Computed values

formula  space group  theory  lowest optical phonon at the zone centre (negative if imaginary) [cm⁻¹]
YGa3N4  Pmm2  SevenNet-0 (machine-learned potential)  106.5
Lu2O2Te  P-3m1  HSE06 hybrid DFT  99.29